DFT results

With r²SCAN, we obtain for Sr2CuCoO4 (P42/mcm) a maximal altermagnetic spin-splitting energy of 0.52 eV, an average altermagnetic spin splitting of 0.089 eV and an energy gain of the most stable altermagnetic configuration over the lowest non-altermagnetic one of 0.1 meV per magnetic atom. With PBE, we obtain for BaCrTeSe (P21/m) a highest magnetic moment on any atom of 3.16 Bohr magnetons, a spontaneous magnetization of 0.00 T and an E(lowest non-FM order) − E(FM) of -213 meV per magnetic atom. With r²SCAN, we obtain for LiMg2Rh (Fm-3m) a calculated density of 4.13 g/cm³, an energy above the lowest-energy combination of other phases of -37 meV atom⁻¹, an atomisation energy per atom of 2.97 eV per atom and a density of states at the Fermi energy of 0.33 per eV per atom. Calculations on La2VTcO6 (R-3) with r2SCAN+U yield a highest magnetic moment on any atom of 1.91 Bohr magnetons, a spontaneous magnetization of 0.00 T and an E(lowest non-FM order) − E(FM) of -210 meV per magnetic atom. Calculations on Ag3I2Br (P-3m1) with r2SCAN+rVV10 yield an E_f of -0.3 eV per atom. With PBE, we obtain for SrCd2P2 (P-3m1) a calculated density of 5.11 g/cm³, an energy above the lowest-energy combination of other phases of -107 meV atom⁻¹ and an atomisation energy per atom of 2.63 eV per atom. Calculations on ZnBeSi2O6 (C2) (temperature: 1200) with PET-MAD corrected by r2SCAN, by heating in classical dynamics yield a lowest temperature at which the thermally averaged structure changes symmetry on heating in MD with a DFT-corrected force field of 112 K. With HSE06, we obtain for Rb2BeTe2 (Ibam) a computed energy band gap of 3.2 eV. Calculations on Fr2SiS3 (C2/m) with r2SCANh yield an atomic volume of 35 A^3/atom. With HSE06+D3, we obtain for (Br2)(Cl2)(ICl3) (P1) a computed lowest direct bandgap of 2.79 eV and a calculated density of 3.07 g/cm³. Calculations on CaBiF6 (R-3) with r²SCAN yield a calculated density of 4.28 g/cm³, an energy above the lowest-energy combination of other phases of 91 meV atom⁻¹ and an atomisation energy per atom of 4.12 eV per atom. With r2SCAN+rVV10, we obtain for NbW3S8 (Pmm2) a calculated density of 6.78 g/cm³, an energy above the lowest-energy combination of other phases of 12 meV atom⁻¹, an atomisation energy per atom of 5.70 eV per atom and a density of states at the Fermi energy of 0.21 per eV per atom. Calculations on LuBiTe3 (R3m) with r2SCAN+D4 yield a calculated density of 7.49 g/cm³ and an energy above the lowest-energy combination of other phases of 23 meV atom⁻¹. Calculations on Cs2Ca3SnSb4 (P42/mcm) with PBE yield a magnetic moment of 0.0 μ_B/atom. Experiment gives La2O2(SO4) (C2/c) a band gap of 5.3 eV (monoclinic). With PBE0, we obtain for lanthanum oxysulfate (La2O2(SO4)) (C2/c) a computed energy band gap of 7.6 eV. With r²SCAN, we obtain for bismuth copper oxysulfide (BiCuOS) (P4/nmm) an E_f of -0.8 eV per atom. Calculations on Cu3Au-type CrPt3 with PBE yield a calculated density of 17.65 g/cm³, an energy above the lowest-energy combination of other phases of -47 meV atom⁻¹, an atomisation energy per atom of 5.43 eV per atom and a density of states at the Fermi energy of 1.37 per eV per atom. With r2SCAN+rVV10, we obtain for CuTiBr6 (P-421m) (remark: the magnetic order is undecided) a highest magnetic moment on any atom of 0.48 Bohr magnetons, a spontaneous magnetization of 0.05 T, a modulus of the electron spin polarization P(E_F) of 81 % and an E(lowest non-FM order) − E(FM) of 0.0 meV per magnetic atom. With r2SCAN+U, we obtain for MnU2O6 (I4/mmm) an atomic volume of 12 A^3/atom. Calculations on Li2PdBi (F-43m) with PBE yield a magnetic moment of 0.0 μ_B/atom. With r²SCAN, we obtain for TaFe (Pm-3m) an atomic volume of 14 A^3/atom. Calculations on lutetium oxybromide (LuOBr) (P4/nmm) with rev-vdW-DF2 yield an E_f of -3.0 eV per atom. With HSE06, we obtain for MgHfN2 (I41/amd) a computed lowest direct bandgap of 1.80 eV, a calculated density of 8.59 g/cm³ and an energy above the lowest-energy combination of other phases of -148 meV atom⁻¹. In experiments on CrVF5 (C2/c), the saturation moment per atom is 0.123 μB. Calculations on CrVF5 (C2/c) with PBE yield a magnetic moment of 0.9 μ_B/atom.